Fe2RuIr [Fm-3m] by r²SCAN => maximum local moment m_max 3.29 Bohr magnetons, magnetization 0.00 T, magnitude of the spin polarization at the Fermi level 0.00 %, ferromagnetic stabilization energy relative to the lowest competing magnetic order -43.8 meV per magnetic atom
tetragonal O6Sc2Sr3 [I4/mmm, no. 139] by HSE06 => theoretical Eg 4.05 eV
tetragonal CrFe3N4 [P-4m2, no. 115] by r²SCAN => K0 176 GPa
Ni3BeAlSi5 [P3m1] by r²SCAN => ρ 4.56 g/cm³, crystal binding energy relative to isolated atoms 4.71 eV/atom, total density of states (TDOS) at EF 0.189 per eV per atom